Computed values

Na₄Co₅S₁₀ in No. 12; r2SCAN; relative contribution of sulfur p orbitals to the density of states at the Fermi energy: 61 %
Mn12F23 in Imm2; r²SCAN+U+rVV10; crystal density: 3.92 g/cm³; energy relative to competing phases: 48 meV/atom